First-principles data

HSE06 on r2SCAN geometries gives oxygen interstitial at the 30-degree C-core basal-plane Shockley partial in carborundum (SiC) in P6₃mc, No. 186 (4H polytype, Burgers vector 1/3⟨1-100⟩, line along ⟨11-20⟩, glide plane (0001), core structure: glide set, with its core atoms paired along the line, one defect per 12.3 Å of line) (remark: not checked against measurements) a lowest-formation-energy charge state in the dislocation core, EF at midgap of 0.00 e, a ground-state charge of the defect in bulk material away from the dislocation, EF at the middle of the band gap of 0.00 e, an ε(+2/+1) − E_VBM,bulk at the core of 1.26 eV, an ε(+1/0) − E_VBM,bulk at the core of 1.54 eV, an ε(0/-2) − E_VBM,bulk at the core of 1.91 eV and a (0/-2) transition level above the bulk valence band maximum for the defect in bulk material of 2.50 eV.